{"formula": "Y3Zn3Si2", "sg": "Cmcm", "xc": "r²SCAN", "calculated Eg [eV]": 0.00}
{"formula": "Hf6NiTe2", "sg": "P-62m", "xc": "r²SCAN", "400–700 nm absorption cross section per volume of a sphere in water in the small-particle limit [μm²/μm³]": 14, "700–1350 nm absorption cross section per volume of a sphere in water in the small-particle limit [μm²/μm³]": 4.3}